Computed values

According to HISS, the (11-20) surface of InAl2PSb2 (P3m1) (6.4 Å film) (remark: doubtful: this k-mesh is coarse for a metal) has an ionization potential (IP) of 5.59 eV.